Computed values

1. Rb2MgZn2Se4 (C2/m): DFT-PBEsol mean electron effective mass 0.18 electron masses
2. As4O2Se3S (Cm): SOGGA mean electron effective mass 0.39 electron masses
3. BeZnS2 (Cm): DFT-PBEsol (remark: doubtful) mean electron effective mass 0.39 electron masses
4. Ba2SnO4 (Ama2): GAM mean electron effective mass 0.41 electron masses
5. Li3Lu3Se5S (Cm): r2SCAN+rVV10 (remark: doubtful) mean electron effective mass 0.41 electron masses
6. ordered Al0.5Ga0.5GeS3 (P312): PBEsol+D3(BJ) mean electron effective mass 0.23 electron masses
7. CaMgP2Se6 (R3): vdW-DF-cx mean electron effective mass 0.74 electron masses
8. W3S5Te (Cm): GFN1-xTB (tight binding) (remark: doubtful: it relaxed to a cell whose proportions differ from the given one's by over 8%) mean electron effective mass 0.60 electron masses
9. Ra2TlTaO6 (Fm-3m): r2SCAN+D3(BJ) mean electron effective mass 0.34 electron masses
10. ordered ZnSe0.4Te0.6 (Imm2): DFT-r2SCAN mean electron effective mass 0.12 electron masses
11. ordered Sc0.2In0.2Ga0.2Al0.4N (C2221): DFT-r2SCAN mean electron effective mass 0.32 electron masses
12. AcCN2F (P21/m): r2SCAN+SOC mean electron effective mass 0.92 electron masses
13. PbSn3Se4 (Pm): DFT (LDA) mean electron effective mass 0.20 electron masses
14. AlGeTe3 (P-31m), sheet, 1 layer: HISS mean electron effective mass 0.54 electron masses
15. Pb2GeBr6 (P-31m): DFT (LDA) mean electron effective mass 0.36 electron masses
16. NaAg11Sb4O16 (P2): DFT-HSE06 mean electron effective mass 0.36 electron masses
17. CsLiMoO4 (P63): DFT-HSE06 mean electron effective mass 5.90 electron masses
18. PoBiBr (P3m1), sheet, 2-layer: rVV10 mean electron effective mass 0.20 electron masses
19. Sr2MgS3 (P-3m1): DFT-HSE06 mean electron effective mass 0.42 electron masses
20. GaS2 (P-1), sheet, 3 layers: rVV10 mean electron effective mass 0.37 electron masses
21. KNaTl2O2 (Cm): r2SCAN+D3(BJ)-ATM mean electron effective mass 0.40 electron masses
22. Li2BaSrBi2 (C2/m): DFT-PBEsol (remark: doubtful) mean electron effective mass 0.33 electron masses
23. CsLaTe2 (R3m): DFT-HSE06 mean electron effective mass 0.57 electron masses
24. NaLiB12C2 (Pm): MN15-L mean electron effective mass 0.30 electron masses